{"formula": "α-cristobalite SiO2(101) surface with 4.9 single silanol groups per nm²", "case": "band of the antisymmetric Hf-Cl stretch of Cl bonded to Hf (one mode per cell) at the reacting site after the step Y-O-H* + HfCl4 → Y-O-HfCl3* + HCl (earlier: YCp3 binds at O-H and loses Cp as CpH, then H2O replaces the grafted group's Cp with OH, releasing CpH (twice)), computational cell 1.6 nm² in area", "xc": "rev-vdW-DF2", "remark": "not checked against measurements; one OH had gained or lost an atom beforehand, which the equation doesn't show; the product may have lower forms; less sure, as it couples to atoms that were held", "infrared intensity (per cell, field normal to the surface) [km/mol]": 8.8}